PET-OMAD-S (machine-learned potential) predicts that Ta3VW4 [P4/mmm] (remark: without LO-TO splitting) has a top optical phonon of 288 cm⁻¹.
PBEsol predicts that BaSrPtBr [P21/m] (on the lattice of BaSrPtI) has a lowest optical phonon at the zone centre (negative if imaginary) of 33.43 cm⁻¹.
HSE06 gives NiCo₄Sc₅ [P4/mmm] an energy of formation of -0.5 eV per atom.
r2SCAN gives Zr8Pt2AgAu [I4/mmm] a lattice constant a of 4.720 Å, a lattice constant c of 22.21 Å, a density of 9.565 g/cm³, a mean distance to the nearest neighbour of 2.942 Å, a shortest distance from Au to its first shell of neighbours of 3.000 Å and a longest distance from Au to its first shell of neighbours of 3.337 Å.